non-crystalline SiO2 with 4.1 surface OH groups per square nanometer, H2O adsorbed on a full inhibitor layer of butanoic acid (bound by nPrCOOH + OH* → C4H7O2* + H2O; 3.4 per nm²), supercell area 1.45 nm², p_gas = 10 Pa | transition-state theory on r2SCAN+rVV10 (remark: this method missed its lab check on layers' densities and losses; one patch of a glass that a learned potential made; the slab has a lower form) | log10 of the fractional coverage of physisorbed or chemisorbed intact molecules in equilibrium with the gas at 250 °C, not counting reactions: -6.9
clean (111) surface of copper, pentakis(dimethylamido)tantalum adsorbed on a full inhibitor layer of aniline (bound by aniline → C6H6N* + ½ H2; 5.4 per nm²), less one molecule per cell,, supercell area 1.48 nm², p_gas = 10 Pa | transition-state theory on optB88-vdW//r2SCAN+rVV10 (remark: not checked against measurements; with estimated vibrations) | log10 of the fractional coverage of physisorbed or chemisorbed intact molecules in equilibrium with the gas at 250 °C, not counting reactions: -8.2
clean (110) surface of tungsten, reaction [C4H9S]* + Al(iBu)3 → iBu* + [C4H9S]Al(iBu)2 (Al(iBu)3 = triisobutylaluminium) at a full inhibitor layer of butanethiol (bound by BuSH → C4H9S* + ½ H2; 6.1 per nm²), less one molecule per cell,, slab cell with a surface area of 1.48 nm² | optB88-vdW//r2SCAN+rVV10 (remark: not checked against measurements; from a constrained structure, not a true saddle; the reference layer relaxed to a lower form) | transition-state energy referenced to the reactants at infinite separation: 3.74 eV | activation barrier from the adsorbed state: 4.76 eV
chlorinated monoclinic HfO2(-111) slab with a terminal Cl density of 2.3 nm⁻² and a bridging Cl density of 6.9 nm⁻², reaction Cl* + HfCp(NMe2)3 → NMe2* + Hf(C5H5)Cl(NMe2)2 (HfCp(NMe2)3 = (cyclopentadienyl)tris(dimethylamido)hafnium), supercell area 1.31 nm², p_gas = 10 Pa | transition-state theory on rev-vdW-DF2//r2SCAN+rVV10 (remark: this method missed its lab check on sticking probabilities; includes the strain of a crowded layer) | Arrhenius parameter Ea for the rate constant from the adsorbed state at 250 °C: 1.89 eV | log k (base 10, k in s⁻¹) for the surface reaction from the adsorbed state at 250 °C: -7.3 | log10 of the reverse rate constant in s⁻¹ at 250 °C: -6.1 | log10 γ (γ = reaction probability per collision) at 250 °C: -20.9
bare TiN(100), Mo(CO)6 adsorbed on a full inhibitor layer of benzotriazole (bound by benzotriazole → C6H4N3* + ½ H2; 5.0 per nm²), 1.78 nm² cell, gas at 10 Pa | transition-state theory on rev-vdW-DF2//r2SCAN+rVV10 (remark: not checked against measurements; with estimated vibrations) | log10 of the fractional coverage of physisorbed or chemisorbed intact molecules in equilibrium with the gas at 250 °C, not counting reactions: -10.3
hydroxylated monoclinic ZrO2(-111), with 4.5 bridging OH per nm², carrying the product of O-H* + Ru(EtCp)(NC4H4) → O-Ru(EtCp)* + pyrrole, H2 adsorbed, supercell area 1.33 nm², p_gas = 10 Pa | transition-state theory on r2SCAN+rVV10 (remark: not checked against measurements; the precursor's own reaction is doubtful) | log10 of the fractional coverage of physisorbed or chemisorbed intact molecules in equilibrium with the gas at 250 °C, not counting reactions: -7.9
clean (0001) surface of ruthenium, reaction CCTBA → C12H9Co2O6* + H* (by C-H scission; CCTBA = dicobalt hexacarbonyl tert-butylacetylene) at a full inhibitor layer of aniline (bound by aniline → C6H6N* + ½ H2; 1.9 per nm²), less one molecule per cell,, slab cell with a surface area of 1.57 nm² | r2SCAN+rVV10 | atoms-in-molecules (AIM) charge of the reacting C atom at the transition state: -0.47 e | atoms-in-molecules (AIM) charge of the reacting H atom at the transition state: -0.05 e
amorphous WO3 surface bearing 4.1 OH groups per square nanometer, a model of the native oxide on W metal, reaction C6H11* + H2 → C6H12 + H* at a full inhibitor layer of 3-hexyne (bound by hexyne + H* → C6H11*; 2.7 per nm²), supercell area 1.46 nm², p_gas = 10 Pa | transition-state theory on r2SCAN+rVV10 (remark: this method missed its lab check on layers' densities and losses; an approximate top, which may be no true saddle; one patch of a glass that a learned potential made; the loss may only thin the layer; with estimated vibrations) | base-10 logarithm of the per-site net rate in s⁻¹ at 150 °C, assuming no competing reactions: -28.4 | base-10 logarithm of the per-site net rate in s⁻¹ at 250 °C, assuming no competing reactions: -22.3 | base-10 logarithm of the per-site net rate in s⁻¹ at 350 °C, assuming no competing reactions: -18.1 | base-10 logarithm of the per-site net rate in s⁻¹ at 450 °C, assuming no competing reactions: -15.1
clean C54-TiSi2(001), (2,4-dimethylpentadienyl)(ethylcyclopentadienyl)ruthenium adsorbed, supercell area 1.57 nm², p_gas = 10 Pa | transition-state theory on optB88-vdW//r2SCAN+rVV10 (remark: not checked against measurements; its electronic state is in doubt; the adsorbed molecule has a nearly broken bond; the slab has a lower form) | log10 of the fractional coverage of physisorbed or chemisorbed intact molecules in equilibrium with the gas at 250 °C, not counting reactions: 0.0
amorphous MoO3 with 4.1 OH per nm² (a model of molybdenum's native oxide), reaction [C2H5O]* + HfCl4 → Cl* + [C2H5O]HfCl3 at a full inhibitor layer of ethanol (bound by EtOH + OH* → C2H5O* + H2O; 3.4 per nm²), 1.46 nm² cell, gas at 10 Pa | transition-state theory on HSE06-D3(BJ)//r2SCAN+rVV10 (remark: not checked against measurements; from a constrained structure, not a true saddle; one patch of a glass that a learned potential made; with estimated vibrations) | base-10 logarithm of the per-site net rate in s⁻¹ at 150 °C, assuming no competing reactions: -0.3 | base-10 logarithm of the per-site net rate in s⁻¹ at 250 °C, assuming no competing reactions: 2.8 | base-10 logarithm of the per-site net rate in s⁻¹ at 350 °C, assuming no competing reactions: 3.8
native oxide of Co metal (wurtzite CoO(0001) model, 5.7 bridging OH groups per nm²), reaction RuCpEt(CO)2 → Ru(C5H5)Et(CO)* + CO (RuCpEt(CO)2 = dicarbonyl(cyclopentadienyl)(ethyl)ruthenium), slab cell with a surface area of 1.40 nm² | optB88-vdW//r2SCAN+rVV10 (remark: not checked against measurements; this method nearly closes the oxide's gap) | reaction energy with the products still adsorbed, referenced to the separated reactants: 0.08 eV
Si0.5Ge0.5(100) with OH on the Si end and H on the Ge end of each dimer, placed on alternate sides of the row, reaction O-H* + Ru(tmm)(CO)3 → O-Ru(CO)3(tmm·H)* (Ru(tmm)(CO)3 = tricarbonyl(trimethylenemethane)ruthenium) at a full inhibitor layer of (dimethylamino)trimethylsilane (bound by SiMe3(NMe2) + H* → SiC3H9* + C2H7N; 3.3 per nm²), less one molecule per cell,, supercell area 1.22 nm², p_gas = 10 Pa | transition-state theory on HSE06-D3(BJ)//r2SCAN+rVV10 (remark: not checked against measurements; one random arrangement of the alloy; the product can fall back, so it assumes a further step that takes 1 s; with estimated vibrations) | base-10 logarithm of the per-site net rate in s⁻¹ at 150 °C, assuming no competing reactions: -15.0 | base-10 logarithm of the per-site net rate in s⁻¹ at 250 °C, assuming no competing reactions: -14.9 | base-10 logarithm of the per-site net rate in s⁻¹ at 350 °C, assuming no competing reactions: -14.8
bare Co(0001), reaction Mo(NtBu)2(NMe2)2 → C12H29MoN4* + H* (by C-H scission; Mo(NtBu)2(NMe2)2 = bis(tert-butylimido)bis(dimethylamido)molybdenum), 1.47 nm² cell, gas at 10 Pa | transition-state theory on r2SCAN+rVV10 (remark: this method missed its lab check on sticking probabilities; assumes that the H is carried off; with estimated vibrations) | base-10 logarithm of the per-site net rate in s⁻¹ at 150 °C, assuming no competing reactions: 4.1 | base-10 logarithm of the per-site net rate in s⁻¹ at 250 °C, assuming no competing reactions: 4.1 | base-10 logarithm of the per-site net rate in s⁻¹ at 350 °C, assuming no competing reactions: 4.1 | base-10 logarithm of the per-site net rate in s⁻¹ at 450 °C, assuming no competing reactions: 4.0
bare TaN(100) (cubic, distorted), reaction Hf(NO3)4 → HfN4O12* (with its ring open), slab cell with a surface area of 1.54 nm² | RPBE//r2SCAN+rVV10 (remark: not checked against measurements; a structure isn't fully relaxed; its electronic state is in doubt; the ideal slab's distortion is peculiar to this cell) | ΔE_rxn (separated reactants → adsorbed products, surface annealed): -5.58 eV
amorphous RuO2 film on Ru(0001) bearing 3.8 OH/nm² (model of the native oxide on Ru), tricarbonyl(trimethylenemethane)ruthenium adsorbed on a full inhibitor layer of butylphosphonic acid (bound by BuPO3H2 + OH* → PC4H10O3* + H2O; 3.8 per nm²), less one molecule per cell,, slab cell with a surface area of 1.57 nm² | transition-state theory on r2SCAN+rVV10 (remark: not checked against measurements; its electronic state is in doubt; one patch of a glass that a learned potential made; the reference layer relaxed to a lower form; with estimated vibrations) | molecular desorption activation energy from the local Arrhenius slope at 250 °C: 0.48 eV | log10 of the pre-exponential for desorption of the adsorbed molecule without reaction, in s⁻¹, at 250 °C: 17.6 | common logarithm of k_des in s⁻¹ for the molecularly adsorbed species leaving intact at 150 °C: 11.8 | common logarithm of k_des in s⁻¹ for the molecularly adsorbed species leaving intact at 250 °C: 13.0
Ge(100)-(2×1), with one H on each dimer atom, reaction Ge-H* + Ru(tmm)(CO)3 → Ge-Ru(CO)3(tmm·H)* (Ru(tmm)(CO)3 = tricarbonyl(trimethylenemethane)ruthenium), 1.28 nm² cell, gas at 10 Pa | transition-state theory on r2SCAN+rVV10 (remark: this method missed its lab check on sticking probabilities) | Arrhenius parameter Ea for the rate constant from the adsorbed state at 250 °C: 1.45 eV | log10 of the first-order pre-exponential factor for reaction of the adsorbed species in s⁻¹ at 250 °C: 13.8 | log k (base 10, k in s⁻¹) for the surface reaction from the adsorbed state at 250 °C: -0.2 | log10 of the reverse rate constant in s⁻¹ at 250 °C: -5.6 | log10 γ (γ = reaction probability per collision) at 250 °C: -14.0
F-terminated amorphous Al2O3 (7.2 F nm⁻²), reaction Ru(dmbd)(CO)3 → Ru(dmbd)(CO)2* + CO (Ru(dmbd)(CO)3 = tricarbonyl(2,3-dimethylbutadiene)ruthenium), supercell area 1.11 nm², p_gas = 10 Pa | transition-state theory on HSE06-D3(BJ)//r2SCAN+rVV10 (remark: r2SCAN+rVV10 missed its lab check on sticking probabilities; one patch of a glass that a learned potential made; the slab has a lower form) | Arrhenius parameter Ea for the rate constant from the adsorbed state at 250 °C: 1.56 eV | log k (base 10, k in s⁻¹) for the surface reaction from the adsorbed state at 250 °C: -1.3 | log10 of the reverse rate constant in s⁻¹ at 250 °C: 10.3 | log10 γ (γ = reaction probability per collision) at 250 °C: -9.0
clean (110) surface of molybdenum, H2 adsorbed on a full inhibitor layer of trimethoxy(phenyl)silane (bound by SiPh(OMe)3 → SiC9H13O3* + ½ H2; 1.3 per nm²), slab cell with a surface area of 1.54 nm² | r2SCAN+rVV10 | minimum H(molecule)–Mo(surface) distance: 1.89 Å | (d_ads − d_gas)/d_gas for the molecule's most stretched H-H bond: 16 % | net Bader charge of the adsorbed molecule: -0.18 e